Calculated properties

DFT-PBEsol run on SrAlSnH (P3m1) finished: refractive index √ε∞ (PBEsol) = 4.13, ħω_min of the phonons linking the VBM to the CBM = 7 meV